Calculated properties

* spinel ZnAl2S4: DFT (PBE) D_calc 3.204 g/cc, mean distance to the closest neighbouring atom 2.374 Å, lattice parameter a 10.09 Å, mean bond length at the Al site for 6-fold coordination 2.428 Å [experiment: density 3.306 g/cm³ (spinel, calculated from lattice parameter), a = 9.988 Å (spinel, low-temperature form)]
* ZrN [I4/mmm], neutral Zr monovacancy (V_Zr), in-plane strain: -3% biaxial, plane: (001), cell size: 32 atoms, μ_Zr at the Zr-rich limit: SevenNet-0 (machine-learned potential) formation energy 2.58 eV